- O$_7$STi$_3$Zr [Cm]: SevenNet-0+D3(BJ) (machine-learned potential) volume per atom 13.3 Å³/atom